formula & space group & functional & remark & ΔH_mix relative to Pd2Si (P-62m) and Ni2Si (P-62m) [meV atom⁻¹] \\
\hline
hexagonal PdNiSi & P-62m & MACE-MPA-0 (machine-learned potential) & doubtful: the cell and its end members may not have kept one structure & 106.6 \\